Simulation summary

Crystal & System & Method & Remark & Result \\
\hline
surface of dried amorphous SiO$_2$, with exposed Si atoms under strain and 1.4 free OH per square nanometre & C atom (in C6H16HfN2; bonded to 3 H and C; one of 2 alike) of reacted Hf(NEtMe)4 (split into C6H16HfN2 (on O and Si) and 2 × C3H8N (on Si)), adsorption density 0.69 nm⁻² & r²SCAN ΔSCF on r²SCAN+rVV10 geometries & not checked against measurements; one small patch, and a learned potential made the glass; the surface is metastable, as it has a lower form; other products may be lower & C 1s BE shift referenced to C attached to 3 H and one C in TEMAHf vapor -0.08 eV; initial-state part of the C 1s shift (relative to C bonded to 3 H and C in gaseous Hf(NEtMe)4) 0.60 eV; final-state (screening) part of the C 1s shift (relative to C bonded to 3 H and C in gaseous Hf(NEtMe)4) -0.68 eV \\
p(2×1)-O/Mo(110) (0.5 ML, threefold hollow) & C atom (bonded to 3 H and O; C-O 1.40 Å; one of 2 alike) of intact adsorbed Hf(OMe)4, adsorption density 0.89 nm⁻² & PBEsol ΔSCF on r²SCAN+rVV10 geometries & not checked against measurements; the hole is probably overscreened in this small cell & core-level C 1s binding-energy shift (relative to C bonded to 3 H and O in gaseous Hf(OMe)4, after adding the adsorbate-free surface's work function) -0.39 eV \\
Ru(0001)-p(2×2)-O (θ = 1/4, hcp sites) & C atom (bonded to 2 H, C and Ru) of intact adsorbed RuCpEt(CO)2, adsorption density 0.99 nm⁻² & r²SCAN ΔSCF on r²SCAN+rVV10 geometries & not checked against measurements; at best metastable, as a reacted form is lower & core-level C 1s binding-energy shift (relative to C bonded to 2 H, C and Ru in gaseous RuCpEt(CO)2, after adding the adsorbate-free surface's work function) -0.80 eV; initial-state part of the C 1s shift (relative to C bonded to 2 H, C and Ru in gaseous RuCpEt(CO)2, after adding the adsorbate-free surface's work function) 1.24 eV; final-state (screening) part of the C 1s shift (relative to C bonded to 2 H, C and Ru in gaseous RuCpEt(CO)2, after adding the adsorbate-free surface's work function) -2.04 eV \\
bare ($\bar{1}$11) surface of monoclinic HfO$_2$ & C atom (bonded to 3 H and C; one of 2 alike) of intact adsorbed iPrOH, adsorption density 0.76 nm⁻² & PBEsol ΔSCF on r²SCAN+rVV10 geometries & not checked against measurements & core-level C 1s binding-energy shift (relative to C bonded to 3 H and C in gaseous iPrOH) -0.25 eV \\